Q: What does r2SCAN+rVV10 give for In3AgAs2Te2 (P-4m2)?
A: The optical reflectivity R at 450 nm is 34 %, the optical reflectivity R at 550 nm is 37 %, the optical reflectivity R at 633 nm is 35 % and the optical reflectivity R at 650 nm is 35 %.

Task: estimate the r2SCAN result for RhRuScGe (F-43m).
Answer: optical reflectivity R at 450 nm 42 %, optical reflectivity R at 550 nm 51 %, optical reflectivity R at 633 nm 53 % and optical reflectivity R at 650 nm 52 %

Q: What does r2SCAN give for CuZrY (Cmcm)?
A: The optical reflectivity R at 450 nm is 54 %, the optical reflectivity R at 550 nm is 55 %, the optical reflectivity R at 633 nm is 60 % and the optical reflectivity R at 650 nm is 60 %.

Q: What does r2SCAN give for PtMnSb (F-43m)?
A: The optical reflectivity R at 450 nm is 40 %, the optical reflectivity R at 550 nm is 34 %, the optical reflectivity R at 633 nm is 25 % and the optical reflectivity R at 650 nm is 24 %.

Task: estimate the r2SCAN result for MgCu5Ga7 (Imm2).
Answer: optical reflectivity R at 450 nm 74 %, optical reflectivity R at 550 nm 76 %, optical reflectivity R at 633 nm 77 % and optical reflectivity R at 650 nm 77 %

Q: What does r2SCAN give for Ir3Ru4 (P63/m)?
A: The optical reflectivity R at 450 nm is 72 %, the optical reflectivity R at 550 nm is 69 %, the optical reflectivity R at 633 nm is 65 % and the optical reflectivity R at 650 nm is 64 %.

Task: estimate the r2SCAN result for NiSrGe (P213).
Answer: optical reflectivity R at 450 nm 51 %, optical reflectivity R at 550 nm 55 %, optical reflectivity R at 633 nm 55 % and optical reflectivity R at 650 nm 54 %

Q: What does r2SCAN give for MgCoGa (Imma)?
A: The optical reflectivity R at 450 nm is 50 %, the optical reflectivity R at 550 nm is 54 %, the optical reflectivity R at 633 nm is 59 % and the optical reflectivity R at 650 nm is 60 %.

Q: What does r2SCAN+rVV10 give for AlAc4Te3 (Pm-3m)?
A: The optical reflectivity R at 450 nm is 26 %, the optical reflectivity R at 550 nm is 31 %, the optical reflectivity R at 633 nm is 36 % and the optical reflectivity R at 650 nm is 36 %.

Q: What does r2SCAN give for CdRh2Ti (P4/mmm)?
A: The optical reflectivity R at 450 nm is 47 %, the optical reflectivity R at 550 nm is 52 %, the optical reflectivity R at 633 nm is 56 % and the optical reflectivity R at 650 nm is 57 %.

Q: What does r2SCAN give for trigonal BaSi2?
A: The optical reflectivity R at 450 nm is 39 %, the optical reflectivity R at 550 nm is 40 %, the optical reflectivity R at 633 nm is 41 % and the optical reflectivity R at 650 nm is 42 %.

Q: What does r2SCAN give for Nd2Ru3Ge5 (Ibam)?
A: The optical reflectivity R at 450 nm is 41 %, the optical reflectivity R at 550 nm is 45 %, the optical reflectivity R at 633 nm is 45 % and the optical reflectivity R at 650 nm is 45 %.

Q: What does r2SCAN give for In3PdBa2 (Cm)?
A: The optical reflectivity R at 450 nm is 48 %, the optical reflectivity R at 550 nm is 48 %, the optical reflectivity R at 633 nm is 53 % and the optical reflectivity R at 650 nm is 54 %.

Task: estimate the r2SCAN result for GaLaSi (Pmma).
Answer: optical reflectivity R at 450 nm 43 %, optical reflectivity R at 550 nm 51 %, optical reflectivity R at 633 nm 56 % and optical reflectivity R at 650 nm 57 %

Q: What does r2SCAN give for Pt8Ca2P (Amm2)?
A: The optical reflectivity R at 450 nm is 56 %, the optical reflectivity R at 550 nm is 61 %, the optical reflectivity R at 633 nm is 63 % and the optical reflectivity R at 650 nm is 63 %.

Q: What does r2SCAN give for SnIrMg (P4/nmm)?
A: The optical reflectivity R at 450 nm is 42 %, the optical reflectivity R at 550 nm is 46 %, the optical reflectivity R at 633 nm is 51 % and the optical reflectivity R at 650 nm is 51 %.

Task: estimate the r2SCAN result for InSc4C2Sb (P-6m2).
Answer: optical reflectivity R at 450 nm 41 %, optical reflectivity R at 550 nm 48 %, optical reflectivity R at 633 nm 53 % and optical reflectivity R at 650 nm 54 %

Q: What does r2SCAN+rVV10 give for La6PSe3S2 (C2/m)?
A: The optical reflectivity R at 450 nm is 19 %, the optical reflectivity R at 550 nm is 11 %, the optical reflectivity R at 633 nm is 24 % and the optical reflectivity R at 650 nm is 33 %.

Task: estimate the r2SCAN result for Sn2InS3 (Immm).
Answer: optical reflectivity R at 450 nm 47 %, optical reflectivity R at 550 nm 48 %, optical reflectivity R at 633 nm 46 % and optical reflectivity R at 650 nm 46 %

Task: estimate the r2SCAN result for Al3CuRu2 (Cmmm).
Answer: optical reflectivity R at 450 nm 41 %, optical reflectivity R at 550 nm 48 %, optical reflectivity R at 633 nm 52 % and optical reflectivity R at 650 nm 53 %

Task: estimate the r2SCAN result for Ti4AlC2P (P-6m2).
Answer: optical reflectivity R at 450 nm 47 %, optical reflectivity R at 550 nm 46 %, optical reflectivity R at 633 nm 47 % and optical reflectivity R at 650 nm 48 %

Q: What does r2SCAN give for IrO3 (P6322)?
A: The optical reflectivity R at 450 nm is 50 %, the optical reflectivity R at 550 nm is 52 %, the optical reflectivity R at 633 nm is 55 % and the optical reflectivity R at 650 nm is 56 %.

Task: estimate the r2SCAN result for CuBaS2 (P4/nmm).
Answer: optical reflectivity R at 450 nm 16 %, optical reflectivity R at 550 nm 10 %, optical reflectivity R at 633 nm 16 % and optical reflectivity R at 650 nm 17 %

Task: estimate the r2SCAN result for Zr4TiGa3 (Pmm2).
Answer: optical reflectivity R at 450 nm 50 %, optical reflectivity R at 550 nm 52 %, optical reflectivity R at 633 nm 55 % and optical reflectivity R at 650 nm 55 %

Task: estimate the r2SCAN result for Al3Pt4Hf (R-3m).
Answer: optical reflectivity R at 450 nm 49 %, optical reflectivity R at 550 nm 58 %, optical reflectivity R at 633 nm 65 % and optical reflectivity R at 650 nm 65 %

Task: estimate the r2SCAN result for Y8GeSi3Se4 (R-3m).
Answer: optical reflectivity R at 450 nm 32 %, optical reflectivity R at 550 nm 34 %, optical reflectivity R at 633 nm 38 % and optical reflectivity R at 650 nm 38 %

Q: What does r2SCAN give for CaYCu2 (Amm2)?
A: The optical reflectivity R at 450 nm is 49 %, the optical reflectivity R at 550 nm is 61 %, the optical reflectivity R at 633 nm is 71 % and the optical reflectivity R at 650 nm is 72 %.

Q: What does r2SCAN give for Nb2Zr (I4/mmm)?
A: The optical reflectivity R at 450 nm is 53 %, the optical reflectivity R at 550 nm is 58 %, the optical reflectivity R at 633 nm is 62 % and the optical reflectivity R at 650 nm is 63 %.

Task: estimate the r2SCAN result for Rh3Ni4 (I4/mmm).
Answer: optical reflectivity R at 450 nm 72 %, optical reflectivity R at 550 nm 70 %, optical reflectivity R at 633 nm 74 % and optical reflectivity R at 650 nm 75 %

Q: What does r2SCAN give for ZnAuZr (Immm)?
A: The optical reflectivity R at 450 nm is 54 %, the optical reflectivity R at 550 nm is 62 %, the optical reflectivity R at 633 nm is 62 % and the optical reflectivity R at 650 nm is 62 %.

Q: What does r2SCAN give for Hf2Se3 (P21/m)?
A: The optical reflectivity R at 450 nm is 28 %, the optical reflectivity R at 550 nm is 21 %, the optical reflectivity R at 633 nm is 26 % and the optical reflectivity R at 650 nm is 31 %.

Task: estimate the r2SCAN result for AuCuSc4C2 (P-6m2).
Answer: optical reflectivity R at 450 nm 56 %, optical reflectivity R at 550 nm 52 %, optical reflectivity R at 633 nm 49 % and optical reflectivity R at 650 nm 48 %